DFT results

* Na3Ti8O16 (Pm): r2SCAN formation energy from the elements -3.08 eV/atom
* orthorhombic ZrCoGe (Pnma, #62): r2SCAN formation energy from the elements -0.68 eV/atom
* rhombohedral Sb4TeS2(0001) surface (R-3m, #166): optB88-vdW surface formation energy 0.23 J m-2
* monoclinic Bi3Ta12SbO36(001) surface (Cm, #8): r2SCAN surface formation energy 0.92 J m-2
* orthorhombic Ni7Pt3 (Pmm2, #25), neutral nickel-site vacancy (V(Ni)): r2SCAN M_tot(with vacancy) − M_tot(pristine) -0.90 μ_B
* rhombohedral Sc8ZrN6 (R-3, #148): r²SCAN+rVV10 net spin moment 0.00 μB per atom
* BeAl2SiN4 (I-42m): an optimally tuned hybrid calculated band gap E_g 5.54 eV
* orthorhombic NbIrB3 (Cmcm, #63): r2SCAN volume per atom 9.6 A^3/atom
* monoclinic MgSiAsP (Cc, #9): HSE06 volume per atom 22.1 A^3/atom
* tetragonal Ba4Zn (I4/mmm, #139): r²SCAN+rVV10 volume per atom 50.8 A^3/atom
* cubic Al8SbAs7 (F-43m, #216): HSE06 volume per atom 23.7 A^3/atom
* monoclinic SmMoO4F(10-2) surface (P21/c, #14): r2SCAN molecular H2 adsorption energy (DFT, r2SCAN) -0.12 eV
* RhAs3 (Im-3), (100) surface, slab: large: the study of adsorption in HSE06+D4 (starting from r²SCAN's structures) (remark: on one of two sides that nearly tie) adsorption energy ΔE_O calculated with HSE06+D4 0.81 eV, ΔE_C* − ΔE_O* at the HSE06-D4 level 2.534 eV
* monoclinic Sc5O2(510) surface (C2/c, #15): r2SCAN surface formation energy 1.16 J m-2
* orthorhombic Ba23Sr8PdO32 (Pmmm, #47), no spin: r²SCAN0 formation energy from the elements -2.67 eV/atom
* Ba7Ge(O2)8 (P1), no spin: PBE0 volume per atom 16.8 A^3/atom
* tetragonal Cu2BeSiTe4 (I-42m, #121), no spin: r2SCAN formation energy from the elements -0.18 eV/atom
* CrSeCl (Pmmn): r²SCAN+rVV10 (remark: the magnetic order is undecided) maximum local magnetic moment 2.82 μ_B, J_s 0.54 T, energy by which FM order is favored over the best competing order 0.0 meV per magnetic atom
* Hf2ZrN4 (Fd-3m), (100) surface: r2SCAN (remark: may be polar) surface formation energy 2.31 J m-2
* cubic LiPdPt6 (Fm-3m, #225): r2SCAN formation energy from the elements -0.27 eV/atom
* Ti3NbN4 (Pm-3m), dilute Ca solute: r2SCAN calcium heat of solution -1.30 eV, E_sol(Ca) at the solubility limit 0.57 eV, ΔV_rel(Ca) 4.6 Å^3
* hexagonal MoN2 (P-6m2, #187), nitrogen-site oxygen (O(N)): derived from HSE06, and from the study of a defect (r²SCAN, against HSE06's band edges) formation energy of the donor in its ionized state for E_F at the bottom of the conduction band 2.90 eV
* rhombohedral UZrC2 (R-3m, #166): PBEsol mean surface energy of the equilibrium morphology 1.76 J m-2, percentage of total facet area from the dominant form in the equilibrium morphology 99 %, degree of flatness of the equilibrium particle shape 1, equilibrium crystal shape (ECS) elongation 1.03, sphericity (Wulff construction) 0.81, energy of formation of a 5 nm nanocrystal -0.296 eV/atom
* V2SiO5 (I41/amd): r2SCAN bulk modulus B_0 201 GPa
* MgMo2O4 (Fd-3m): harmonic phonons (r²SCAN+U, with PBEsol+U's Born charges) r2SCAN+U frequency of the lowest zone-center optical mode (imaginary reported as negative) 128 cm-1, r2SCAN+U wavenumber of the highest optical mode at Γ excluding the non-analytical term 617 cm-1, lowest phonon frequency at cell-doubling wave vectors (r2SCAN+U, negative if imaginary) 83 cm-1, frequency of the most unstable phonon mode from r²SCAN+U (negative, or 0 if all modes are stable) 0 cm-1, maximum phonon frequency ω_max calculated with r²SCAN+U 657 cm-1, average vibrational frequency from r2SCAN with a Hubbard U correction 370 cm-1
* Cu2ZnSiTeSe3 (Cm), (221) surface: r²SCAN+rVV10 (remark: a learned potential puts a cut that couldn't be used 0.08 J/m² lower) semilocal electron affinity χ = E_vac − E_C 4.34 eV, semilocal ionization energy 5.03 eV
* cubic Hf3Zn3N (Fd-3m, #227), neutral nitrogen-site vacancy (V(N)): r2SCAN M_tot(with vacancy) − M_tot(pristine) 0.00 μ_B
* MnPdTe4 (C2/m): r2SCAN (remark: the magnetic order is undecided) net spin moment 0.00 μB per atom
* rhombohedral Bi2GeSe4 (R3m, #160): vdW-DF-cx calculated band gap E_g 0.29 eV
* Cu2P7 (C2/m), (11-2) surface: r2SCAN ionization potential 5.09 eV
* ZnSnAsP (I212121): r²SCAN+rVV10 mass per unit volume 5.10 g/cm³, E_compound − E_competing phases 5 meV atom⁻¹, cohesive energy 3.19 eV/atom
* antiperovskite Pr3InN(100) surface: RPBE RPBE molecular adsorption energy of N2 -1.32 eV